tetragonal Cl5 Cs2 Sc1 (space group No. 123) | r2SCAN | bulk modulus: 13 GPa